First-principles data

HSE06 on r2SCAN geometries predicts that a Ga atom (neighbours O at 1.82, 1.83, 1.84 and 1.85 Å; nearest metal Ga at 2.99 Å; 3.81 Å from the defect) at interstitial H (charge +1; as a hydroxyl; nearest metals Zn at 2.3 Å, Zn at 2.6 Å, Zn at 2.6 Å, In at 2.7 Å and In at 2.8 Å) in amorphous In-Ga-Zn oxide (In:Ga:Zn = 1:1:2) (remark: such values missed their lab check; a learned potential made the glass) has a NQCC C_Q for Ga-71 of 7.2 MHz and an EFG tensor asymmetry of 0.72.